Crystal & Symmetry & Method & Formation energy [eV per atom] & measured \\
\hline
BiGeS₄ & C2/c, No. 15 & r2SCAN+rVV10 & -0.32 & - \\
Bi2ZnTiO6 & R3 & r2SCAN+D4 & -2.02 & - \\
La2PdS5 & Pmc21 & r2SCAN+rVV10 & -1.70 & - \\
CaCO₃ & P2₁2₁2₁, No. 19 & r²SCAN & -2.17 & CaCO3 (calcite, R-3c): formation enthalpy -1206.9 kJ/mol \\
CuMgAuO₂ & Amm2, No. 38 & r²SCAN & -1.45 & - \\
FeCoIrPt & P4/mmm, No. 123 & r²SCAN & -0.17 & - \\
Ir₂FeAl & P4/mmm, No. 123 & r²SCAN & -0.60 & - \\
AlTiSe₃ & C2/m, No. 12 & r2SCAN+rVV10 & -1.12 & - \\